PBEsol predicts that cubic Hf₃Ru (Pm3̄n) has a DOS near E_F (about ±0.2 eV) of 1.162 states/eV per atom.

PBEsol+SOC predicts that UPdAu4 (F-43m) has a DOS near E_F (about ±0.2 eV) of 1.984 states/eV per atom.

r2SCAN predicts that orthorhombic VPd₅ (Cmmm) ((100)-plane biaxial strain: -2.4%, cell clamped out of plane) has a DOS near E_F (about ±0.2 eV) of 0.947 states/eV per atom, a spin polarization ratio near the Fermi energy of 45.70 %, a largest local magnetic moment (spin contribution) of 1.413 μ_B, an energy difference ΔE with respect to the unstrained lattice of 22.46 meV per atom and a direction-averaged in-plane stress σ_ip (positive for tension) of -10.89 GPa.

LDA predicts that cubic ZrFeCo₄ (F4̄3m) (-1.2% equibiaxial strain in (001)) has a DOS near E_F (about ±0.2 eV) of 1.179 states/eV per atom, a spin polarization ratio near the Fermi energy of -51.74 %, a largest local magnetic moment (spin contribution) of 2.701 μ_B, a MAE (positive for easy axis) of 0.008 meV per atom, a volumetric magnetocrystalline anisotropy K_mc (positive for easy axis, negative for easy plane) of 0.109 MJ/m³ and an orbital magnetic moment μ_L of the most magnetic species of 0.071 μ_B.

TASK predicts that monoclinic In₃GaNSb₃ (Pm) has a DOS near E_F (about ±0.2 eV) of 0.083 states/eV per atom.

mTASK gives SrCa4Ag5 (P4/mmm) (+0.5% biaxial strain in the (001) plane) a DOS near E_F (about ±0.2 eV) of 0.617 states/eV per atom.

LDA predicts that monoclinic AgSnGe₂Te₄ (P2/m) (+1.5% [010] uniaxial strain, lateral dimensions fixed) has a DOS near E_F (about ±0.2 eV) of 0.469 states/eV per atom.

WC gives cubic BaCaSnBiO₆ (F4̄3m) (cell parameters taken from BaSrSnBiO₆) a DOS near E_F (about ±0.2 eV) of 0.109 states/eV per atom.

r²SCAN+rVV10 predicts that MoSnSSe3 (Cm) has a DOS near E_F (about ±0.2 eV) of 0.355 states/eV per atom.

PBEsol predicts that orthorhombic Ba₂GaSe (Cmcm) (sheared by +4.5% between the [100] and [001] axes) has a DOS near E_F (about ±0.2 eV) of 0.731 states/eV per atom, an energy difference ΔE with respect to the unstrained lattice of 6.352 meV per atom and a shear component of the stress tensor of 1.296 GPa.

PBEsol predicts that Zr5Tl (Cmmm) has a DOS near E_F (about ±0.2 eV) of 1.147 states/eV per atom.

r²SCAN+rVV10 predicts that tetragonal Ga₂Mg₅Bi (I4/mmm) (-0.8% equibiaxial strain in (001)) has a DOS near E_F (about ±0.2 eV) of 0.375 states/eV per atom.